Computed values

According to RPBE, a single Cu adatom on the Ru(0001) surface alloy with 25 at.% Pd in the outermost layer (remark: the same calculation in r2SCAN+rVV10 missed its lab check on metal adatoms; the added element's arrangement is assumed) has an adsorption energy from the free atom (negative if bound) of -2.742 eV.

At the HSE06-D3(BJ)//r2SCAN+rVV10 level, the reaction O-H* + Ru(dmpd)2 → O-Ru(dmpd)* + Hdmpd (Ru(dmpd)2 = bis(2,4-dimethylpentadienyl)ruthenium) on OH-covered Cu2O(100) (5.6 bridging OH per nm²), a model for native Cu oxide (surface cell area 1.43 nm²) (remark: r2SCAN+rVV10 missed its lab check on barriers; the saddle may be that of another motion) shows an activation barrier (from the adsorbed state) of 1.27 eV and a transition-state energy (relative to the separated reactants) of 0.15 eV.

According to LAK on r2SCAN geometries, an O atom (bonded to 1 In and 3 Zn; 3.35 Å from the defect) at interstitial H (charge +1; as a hydroxyl; nearest metals Zn at 2.6 Å, In at 2.8 Å, Zn at 2.8 Å, In at 2.9 Å and Ga at 3.0 Å) in a-InGaZnO (In:Ga:Zn = 5:1:3) (remark: such values missed their lab check; a learned potential made the glass; includes a lasting rearrangement of the glass) has a quadrupole coupling C_Q of ¹⁷O of 1.83 MHz.

According to rev-vdW-DF2//r2SCAN+rVV10, the reaction Al(CH3)3(g) → Al(CH3)2* + CH3* (dissociative adsorption; Al(CH3)2 goes to the Ga atom and CH3 to the As atom) at two top atoms that surface each other across a trough (bare Ga and bare As) on clean GaAs (110) (1.35 nm² supercell) (remark: r2SCAN+rVV10 missed its lab check on barriers) has an activation barrier (from the adsorbed state) of 2.00 eV, a transition-state energy (relative to the separated reactants) of 1.06 eV and a reverse barrier of 0.97 eV.